orthorhombic Ga3Fr2 [Fmmm], indium substitutional on gallium (5-fold site), 1 in 18 by r2SCAN0+SOC -> calculated widest gap near the Fermi level 0.808 eV, calculated gap between filled and empty levels 0.808 eV
orthorhombic TiBaO3 [C222_1], cobalt substitutional on titanium (site 1 of 2), 1 in 6 by r2SCAN+rVV10 -> calculated widest gap near the Fermi level 1.330 eV, calculated gap between filled and empty levels 0.081 eV; vs experimental value: undoped TiBaO3 (tetragonal, P4mm): band gap = 3.2 eV (approximate)
monoclinic ZnBeSe2 [Cm], neutral selenium interstitial, 32-atom cell by HSE -> calculated widest gap near the Fermi level 3.017 eV, calculated gap between filled and empty levels 3.017 eV
tetragonal Mg2NaRbP2 [P4mm], neutral missing phosphorus atom (site 1 of 2), 24-atom cell by DD-RSH-CAM (remark: doubtful) -> calculated widest gap near the Fermi level 0.734 eV, net spin moment of the cell 0.500 μB, largest spin moment on one atom 0.009 μB
monoclinic Fe2P2O7 [C2/m] by mBEEF (remark: doubtful: the run may have ended in a false, metastable or unconverged electronic or spin state) -> calculated widest gap near the Fermi level 1.227 eV, calculated gap between filled and empty levels 0.358 eV
monoclinic Ti3Ca2O8 [C2/m], scandium substitutional on calcium, 1 in 8 by vdW-DF-C09 -> calculated widest gap near the Fermi level 2.800 eV, calculated gap between filled and empty levels 0.000 eV
orthorhombic ZnCu2GeS4, selenium substitutional on sulfur (site 2 of 3), 1 in 16 by HSE -> calculated widest gap near the Fermi level 1.735 eV, calculated gap between filled and empty levels 1.735 eV; vs experimental value: undoped ZnCu2GeS4 (orthorhombic, Pmn21): band gap = 2.0 eV
Sr2CuB2O6 [P21/c] by GGA-PBEsol -> calculated widest gap near the Fermi level 2.226 eV, calculated gap between filled and empty levels 0.676 eV
monoclinic Cd6S5Te [Cm], neutral missing cadmium atom (site 1 of 6), 36-atom cell by HSE -> calculated widest gap near the Fermi level 1.653 eV, calculated gap between filled and empty levels 0.000 eV
In2GaSe3 [C2/m], Pb substituting for Ga, 1 in 6 by rVV10 -> calculated widest gap near the Fermi level 0.220 eV, calculated gap between filled and empty levels 0.000 eV
delafossite CuLaO2 by HISS -> calculated widest gap near the Fermi level 4.383 eV, calculated gap between filled and empty levels 4.383 eV
monoclinic Zn3CdMg2O6 [Pm], neutral missing magnesium atom (site 1 of 2), 24-atom cell by HSE -> calculated widest gap near the Fermi level 1.331 eV, calculated gap between filled and empty levels 0.264 eV, net spin moment of the cell 2 μB, largest spin moment on one atom 0.464 μB